Computed values

[r2SCAN+D4] Cs₂LiAlCl₆ in Fm3̄m, #225, at 1.5 GPa: lowest optical phonon at the zone centre (negative if imaginary) = 67.68 cm⁻¹, mean electronic relative permittivity = 2.986, long-wavelength refractive index (mean over directions) = 1.728, birefringence (extraordinary less ordinary index) = 0.000
[TPSS] Bi2O2Te in I4/mmm: density of states within about 0.2 eV of the Fermi level = 0.055 states/eV per atom